Calculated properties

- Cd3ZnS2Se2 (Cm), (010) slab, 6.2 Å film: DFT (LDA) EA 3.95 eV
- InGaO3 (R-3), (0001) slab, 19.1 Å film: HSE06@PBE EA 4.37 eV
- HfZr2Se6 (R-3), two-dimensional (2D) nanosheet, 2 layers: DFT (LDA) EA 5.40 eV
- rock-salt strontium sulfide, (001) slab, 14.8 Å film: DFT (LDA) EA 2.54 eV